Simulation summary

Within r2SCAN+rVV10 with HSE06 band edges, cubic SiGe(110) with a tetragonal ZrH₂(112) overlayer (remark: this method failed a lab check: a barrier's change between two metals on one substrate) is found to have an n-type Schottky barrier height of 1.02 eV and a p-type Schottky barrier height of -0.0160 eV.
the Cu(110)/ML GaSe contact was studied in r2SCAN+rVV10 with HSE06 band edges (remark: this method failed a lab check: a barrier's change between two contacts, against spectra), where its n-type Schottky barrier height equals 0.663 eV and its p-type Schottky barrier height equals 2.32 eV.
Within r2SCAN+rVV10 with HSE06 band edges, B1 MgO(100) with a tetragonal CuAl₂(101) overlayer (remark: this method failed a lab check: a barrier's change between two metals on one substrate) is found to have an n-type Schottky barrier height of 2.65 eV and a p-type Schottky barrier height of 4.05 eV.
Within r2SCAN with HSE06 band edges, NiGe in contact with In₂AsP(001) (remark: this method failed a lab check: a barrier's change between two contacts on one III–V crystal; this method failed a lab check: a barrier's change between two nitrides or other such compounds on Si or Ge) is found to have an n-type Schottky barrier height of -0.0228 eV and a p-type Schottky barrier height of 0.774 eV.
tetragonal ZnGa₂Te₄(100) with a cubic TiN(100) overlayer was studied in r2SCAN+rVV10 with HSE06 band edges (remark: this method failed a lab check: a barrier's change between two metals on one substrate), where its n-type Schottky barrier height equals 1.47 eV and its p-type Schottky barrier height equals 0.0726 eV.
Within r2SCAN+rVV10 with HSE06 band edges, rhombohedral Al₆Ge₅(101̄1) with a cubic LuMg(110) overlayer (remark: this method failed a lab check: a barrier's change between two metals on one substrate) is found to have an n-type Schottky barrier height of 0.436 eV and a p-type Schottky barrier height of 0.371 eV.
orthorhombic V₂MoO₈(010) with a CuAu-I-type MnPt(110) overlayer was studied in r2SCAN+rVV10 with HSE06 band edges (remark: this method failed a lab check: a barrier's change between two metals on one substrate), where its n-type Schottky barrier height equals -0.0984 eV and its p-type Schottky barrier height equals 2.05 eV.
Within r2SCAN+rVV10 with HSE06 band edges, Im-3m Mo(111) on P4/nmm WO3(001) (remark: this method failed a lab check: a barrier's change between two metals on one substrate) is found to have an n-type Schottky barrier height of -0.772 eV and a p-type Schottky barrier height of 2.44 eV.
monoclinic Ta₂O₅(100) with a face-centered cubic Pd(111) overlayer was studied in r2SCAN+rVV10 with HSE06 band edges (remark: this method failed a lab check: a barrier's change between two metals on one substrate), where its n-type Schottky barrier height equals 1.00 eV and its p-type Schottky barrier height equals 3.68 eV.
cubic PbTiO₃(100) with a cubic ScPt₃(100) overlayer was studied in r2SCAN+rVV10 with HSE06 band edges (remark: this method failed a lab check: a barrier's change between two metals on one substrate), where its n-type Schottky barrier height equals 0.375 eV and its p-type Schottky barrier height equals 2.33 eV.
Within r2SCAN+rVV10 with HSE06 band edges, cubic PbTiO₃(100) with a face-centered cubic Pt(100) overlayer (remark: this method failed a lab check: a barrier's change between two metals on one substrate) is found to have an n-type Schottky barrier height of 0.573 eV and a p-type Schottky barrier height of 2.13 eV.
Within r2SCAN+rVV10 with HSE06 band edges, cubic CdS(110) with a cubic LaTe(100) overlayer (remark: this method failed a lab check: a barrier's change between two metals on one substrate) is found to have an n-type Schottky barrier height of -0.119 eV and a p-type Schottky barrier height of 2.23 eV.
R-3m Bi(01-12) on P42/m PdS(001) was studied in r2SCAN+rVV10 with HSE06 band edges (remark: this method failed a lab check: a barrier's change between two metals on one substrate), where its n-type Schottky barrier height equals -0.0365 eV and its p-type Schottky barrier height equals 0.918 eV.
Ni(111) in contact with HfSiO₄(101) was studied in r2SCAN+rVV10 with HSE06 band edges, where its n-type Schottky barrier height equals 3.73 eV.
cubic CaO(100) with a cubic AuZn(110) overlayer was studied in r2SCAN+rVV10 with HSE06 band edges (remark: this method failed a lab check: a barrier's change between two metals on one substrate), where its n-type Schottky barrier height equals 2.77 eV and its p-type Schottky barrier height equals 2.54 eV.
Gd on CdSe(000-1) was studied in r2SCAN with HSE06 band edges (remark: this method failed a lab check: a barrier's change between two contacts on one III–V crystal; this method failed a lab check: a barrier's change between two nitrides or other such compounds on Si or Ge; 4f levels left out), where its n-type Schottky barrier height equals -0.137 eV and its p-type Schottky barrier height equals 1.55 eV.
Within r2SCAN+rVV10 with HSE06 band edges, P-3m1 Sc2C(0001) on P-421m BaS3(001), fit 2 (remark: this method failed a lab check: a barrier's change between two metals on one substrate) is found to have an n-type Schottky barrier height of 0.288 eV and a p-type Schottky barrier height of 2.16 eV.
hexagonal MgTe(112̄0) with a cubic LaRh₂(100) overlayer was studied in r2SCAN+rVV10 with HSE06 band edges (remark: this method failed a lab check: a barrier's change between two metals on one substrate), where its n-type Schottky barrier height equals 1.50 eV and its p-type Schottky barrier height equals 1.61 eV.
Within r2SCAN+rVV10 with HSE06 band edges, Au(111) in contact with CaMoO₄(001) is found to have an n-type Schottky barrier height of 1.15 eV.
CaGe in contact with SiGe(001) was studied in r2SCAN with HSE06 band edges, where its n-type Schottky barrier height equals 0.708 eV and its p-type Schottky barrier height equals 0.327 eV.
Within r2SCAN+rVV10 with HSE06 band edges, orthorhombic La₄O₄Se₃(110) with an orthorhombic Ti₃B₄(001) overlayer (remark: this method failed a lab check: a barrier's change between two metals on one substrate) is found to have an n-type Schottky barrier height of 0.203 eV and a p-type Schottky barrier height of 2.03 eV.
Within r2SCAN+rVV10 with HSE06 band edges, Im-3m W(110) on P21212 As2SO6(001) (remark: this method failed a lab check: a barrier's change between two metals on one substrate) is found to have an n-type Schottky barrier height of 3.90 eV and a p-type Schottky barrier height of 1.82 eV.
B3 BeTe(100) with a cubic TiN(100) overlayer was studied in r2SCAN+rVV10 with HSE06 band edges (remark: this method failed a lab check: a barrier's change between two metals on one substrate), where its n-type Schottky barrier height equals 1.73 eV and its p-type Schottky barrier height equals 0.656 eV.
Within r2SCAN+rVV10 with HSE06 band edges, P-3m1 PdTe2(0001) on P3121 BaZnO2(10-10) (remark: this method failed a lab check: a barrier's change between two metals on one substrate) is found to have an n-type Schottky barrier height of 1.55 eV and a p-type Schottky barrier height of 2.43 eV.
the Sb(0001)/ML PdS₂ contact was studied in r2SCAN+rVV10 with HSE06 band edges (remark: this method failed a lab check: a barrier's change between two contacts, against spectra), where its n-type Schottky barrier height equals 0.473 eV and its p-type Schottky barrier height equals 1.76 eV.
Within r2SCAN+rVV10 with HSE06 band edges, monoclinic HfO₂(111̄) with a 3C-Ag(100) overlayer (remark: this method failed a lab check: a barrier's change between two metals on one substrate) is found to have an n-type Schottky barrier height of 1.63 eV and a p-type Schottky barrier height of 4.03 eV.
Within r2SCAN+rVV10 with HSE06 band edges, Im-3m Fe(110) on Imma MgB7(010) (remark: this method failed a lab check: a barrier's change between two metals on one substrate) is found to have an n-type Schottky barrier height of 1.05 eV and a p-type Schottky barrier height of 1.10 eV.
NiGa in contact with AlAs(110) was studied in r2SCAN with HSE06 band edges (remark: this method failed a lab check: a barrier's change between two contacts on one III–V crystal; this method failed a lab check: a barrier's change between two nitrides or other such compounds on Si or Ge), where its n-type Schottky barrier height equals 0.720 eV and its p-type Schottky barrier height equals 1.27 eV.
Within r2SCAN with HSE06 band edges, PdIn in contact with ZnS(001) (remark: this method failed a lab check: a barrier's change between two contacts on one III–V crystal; this method failed a lab check: a barrier's change between two nitrides or other such compounds on Si or Ge) is found to have an n-type Schottky barrier height of 1.48 eV and a p-type Schottky barrier height of 1.88 eV.
Within r2SCAN+rVV10 with HSE06 band edges, P4/mcc NbTe4(100) on Fd-3m C(111) (remark: this method failed a lab check: a barrier's change between two metals on one substrate) is found to have an n-type Schottky barrier height of 3.58 eV and a p-type Schottky barrier height of 1.72 eV.
Within r2SCAN+rVV10 with HSE06 band edges, Rh(111) in contact with Sr-ended SrHfO₃(101) is found to have an n-type Schottky barrier height of 2.89 eV.
Within r2SCAN+rVV10 with HSE06 band edges, P-3m1 Ta2C(10-10) on Pbcn MgNb2O6(110) (remark: this method failed a lab check: a barrier's change between two metals on one substrate) is found to have an n-type Schottky barrier height of 0.595 eV and a p-type Schottky barrier height of 4.59 eV.